| Crystal | Symmetry | Method | Mixing enthalpy with respect to Cm TaNbAs4 and Cm TaNbP4 [meV atom⁻¹] |
|---|---|---|---|
| TaNbAsP3 | P1, no. 1 | HISS | 7.586 |